First-principles data

compound & space group & case & method & remark & result \\
\hline
TiN (titanium nitride) & No. 225 & step along [011] on the (100) surface, unreconstructed, one layer high, from the vicinal (3 -1 1) surface with terraces 4.5 Å wide, second lowest-energy edge termination in PBEsol at midway chemical potentials, whose least coordinated atom is Ti with 3 neighbours, with 0.5 fewer N atoms per period than the crystal and its terraces would have & LDA on rescaled PBEsol geometries & such dipoles came out smaller than the few measured ones & dipole moment per step-edge period μ_step (positive for a work function decrease) -0.113 D \\
V–Ru pair (neutral atoms, isolated) & - & lowest electronic state found, head-on collision, by centre-of-mass energy & scalar-relativistic MP2 & not checked against measurements; far from CCSD(T), as second order isn't enough & r_min(E = 10 eV) 1.297 Å; r_min(E = 30 eV) 1.179 Å \\
HCO⁺ formation from gas-phase HCOF (e⁻ + HCOF → HCO⁺ + F + 2e⁻) & - & - & CCSD(T)//ωB97X-D3(BJ) & not checked against measurements & 0 K thermochemical threshold energy 13.23 eV \\
Mo₃Si (trimolybdenum silicide) & No. 223 & interstitial H, under 1 bar of H2, if no compound forms & PBEsol on rescaled r2SCAN geometries & not checked against measurements & log₁₀ solubility of H (H/host atomic ratio) at 100 °C -16.2; log₁₀ solubility of H (H/host atomic ratio) at 400 °C -10.3; log₁₀ solubility of H (H/host atomic ratio) at 800 °C -7.6 \\
the gas-phase dissociative ionization e⁻ + SrCp → Sr + Cp⁺ + 2 e⁻ & - & - & PBE0-D3(BJ)//ωB97X-D3(BJ) & not checked against measurements & 0 K thermochemical threshold energy 11.30 eV \\
gaseous MoCp2(NH2)2⁻ & - & doublet, anion of: diamidobis(cyclopentadienyl)molybdenum & ωB97M-V//ωB97X-D3(BJ) & a ground state's spin is unsure & relative electronic energy of the quartet state (doublet = 0) 0.12 eV \\
wurtzite InN, 180° domain wall, (314̄0) wall plane & - & an IDB* with a kink every 3½ cells, whose step moves those kinks, at -4% biaxial strain across the polar axis & DFT-PBEsol & not checked against measurements; one structure has almost no gap & E_DW 281.3 mJ/m²; Peierls energy barrier for one-step translation of the whole domain wall 154.3 mJ/m² \\
single Cu atom adsorbed at a close-packed step of Rh(100) & - & - & transition-state theory on RPBE with PBEsol's prefactor & the same calculation in r2SCAN+rVV10 missed its lab check on barriers & hopping rate per path for step descent at 25 °C 1.6 s⁻¹; hopping rate per path for step descent at 100 °C 480 s⁻¹; hopping rate per path for step descent at 250 °C 330000 s⁻¹; hopping rate per path for step descent at 400 °C 1.2e+07 s⁻¹ \\
beta-gallium oxide & - & Ag incorporated on the Ga sublattice, in its lowest form at each charge & DFT-HSE06 & the supercell may bias an open shell's anisotropy; not checked against measurements & minimum principal component of the elastic dipole tensor, charge state -1, Fermi level at the valence band maximum (positive for expansion) 9.7 eV; intermediate principal double-force moment of the defect (elastic dipole, positive = expansive), charge -1, Fermi level at the top of the valence band 10.5 eV; maximum principal elastic dipole, charge -1, E_F − E_VBM = 0 (positive for expansion) 15.6 eV \\
Si2ON2 & Cmc21 & interstitial Ru & DFT-HSE06 & a lower state may be missing; less sure for a partly filled d or f shell; the host's gap may be too narrow; this method missed its lab check & (-2/-1) charge transition level above the VBM 4.33 eV; (-2/-1) charge transition level below the CBM 2.27 eV \\
TiSi2 & Fddd & C54 structure, axes b < a < c, in biaxial tension in (001), equal strains in the plane, free along its normal & DFT-r2SCAN & - & strain energy at 12% biaxial strain 281.0 meV/atom; strain energy at 14% biaxial strain 357.0 meV/atom; strain energy at 16% biaxial strain 436.2 meV/atom; strain energy at 18% biaxial strain 517.1 meV/atom; strain energy at 20% biaxial strain 598.8 meV/atom; strain energy at 22% biaxial strain 680.2 meV/atom \\
ferroelectric orthorhombic hafnium oxide & - & Hf monovacancy neighboring an O monovacancy, charge -3, spin 1/2, on the O site with 3 Hf at a mean 2.10 Å, about C1 symmetry, nucleus: Hf with 7 O at 2.04 to 2.27 Å, 3.52 Å from the atom with the most spin & r2SCAN on HSE06 geometries & the electron may be partly the host's own & N↑ − N↓ in the atom's Voronoi cell 0.011 electrons \\
substitutional F at the O site in a-InGaZnO with In:Ga:Zn = 1:3:2 & - & at an O site originally bonded to Ga at 1.86 Å, Ga at 1.87 Å, Ga at 2.19 Å, In at 2.30 Å, Fermi level at the conduction band minimum, against ½F2 and ½O2 & DD-PBE0 & a learned potential made the glass; not checked against measurements; one site in one model & E^f (q = +1) 0.23 eV \\
an isolated pair of neutral Cu and Cd atoms & - & lowest electronic state found, head-on collision, by centre-of-mass energy & scalar-relativistic PBE0 & not checked against measurements & r_min(E = 1 eV) 1.993 Å; r_min(E = 3 eV) 1.834 Å; r_min(E = 10 eV) 1.603 Å; r_min(E = 30 eV) 1.366 Å; r_min(E = 100 eV) 1.100 Å; r_min(E = 300 eV) 0.853 Å \\
4H-silicon carbide & - & B incorporated on the Si sublattice neighboring O incorporated on the C sublattice, 4H polytype, charge 0, spin 1/2, on the hexagonal site of C and the quasi-cubic site of Si, about Cs symmetry, nucleus: B with 3 C at 1.65 Å, part of the defect and with the most spin & DFT-HSE06 & - & e²qQ/h for ¹¹B 2.46 MHz; quadrupolar asymmetry parameter η_Q 0.02; N↑ − N↓ in the atom's Voronoi cell 0.272 electrons; spin-up minus spin-down s occupation in the atom's PAW sphere 0.013 electrons; p-orbital spin population in the atom's PAW sphere 0.135 electrons \\
S substituting for Cu at the (112)[1-10] symmetric tilt grain boundary in θ-CuAl2 & - & substituting for Cu 1.7 Å from the boundary plane, one solute atom per 0.83 nm² & DFT-r2SCAN & not checked against measurements; the solute relaxes over 1 Å off that site & segregation energy relative to a substitutional site in bulk CuAl₂ (negative = favorable segregation) -0.55 eV \\